Task: estimate the optB86b-vdW result for 6-layer WSe2 with stacking order AbA-CaC-AbA-BcB-CaC-AbA (site order: bottom to top, uppercase = anion) (remark: not checked against measurements; sensitive to the choice of valence shells).
Answer: spacing between the facing atomic planes of layers 1 and 2 (from the bottom) 3.198 Å, spacing between the facing atomic planes of layers 2 and 3 (from the bottom) 3.198 Å, spacing between the facing atomic planes of layers 3 and 4 (from the bottom) 3.198 Å, spacing between the facing atomic planes of layers 4 and 5 (from the bottom) 3.197 Å and spacing between the facing atomic planes of layers 5 and 6 (from the bottom) 3.197 Å